{"formula": "VPt₉In₂", "sg": "P4/mmm", "xc": "r2SCAN+SOC", "m_orb(V) for M ∥ c [μ_B]": 0.073, "orbital moment of V for a-axis magnetisation [μ_B]": 0.054}